Simulation summary

GaInSeS in #46
functional: r²SCAN
remark: doubtful: the cell and its end members may not have kept one structure
energy of mixing from InGaSe2 and InGaS2 in the I4/mcm structure: 3.247 meV/atom